Computed values

GGA-PBEsol predicts that the band of the O-H stretch of OH bonded to Si (one mode per cell) at the reacting site before the step O-SiMe3* + SiH(NMe2)3 → O-SiH(NMe2)2* + SiMe3(NMe2) (earlier: SiMe3(NMe2) binds at O-H and loses NMe2 as HNMe2) on α-cristobalite SiO₂(101) surface with 4.9 single silanol groups per nm² (cell covering 1.6 square nanometres) (remark: not checked against measurements; rough, from few k-points) has an infrared intensity (per cell, summed over both in-plane directions) of 250 km/mol.